{"formula": "amorphous SiO2 with 4.1 OH per nm²", "case": "reaction O-H* + ZnEt2 → O-ZnEt* + C2H6 (ZnEt2 = diethylzinc) at a full inhibitor layer of (dimethylamino)trimethylsilane (bound by SiMe3(NMe2) + H* → SiC3H9* + C2H7N; 2.8 per nm²), less one molecule per cell,, 1.45 nm² cell", "xc": "optB88-vdW//r²SCAN+rVV10", "remark": "not checked against measurements; one patch of a glass that a learned potential made; the slab has a lower form", "transition-state energy (relative to the separated reactants) [eV]": 0.10, "activation barrier (from the adsorbed state) [eV]": 1.00, "reaction energy (from the separated reactants to the adsorbed products) [eV]": -1.76, "reaction energy (from the separated reactants to the separated products) [eV]": -1.37}